DFT results

BaMg2Bi2 (space group P-3m1, no. 164), bismuth-site vacancy, under the most favorable growth conditions for the defect; r2SCAN+rVV10 with HSE06 band edges (remark: further charges may be stable); formation energy with the Fermi level at midgap 1.64 eV
(101)-oriented Gd2NiO4 surface (space group I4/mmm, no. 139), outermost layer O, subsurface Gd, from the bulk band edges; r2SCAN+U; ionization potential 3.89 eV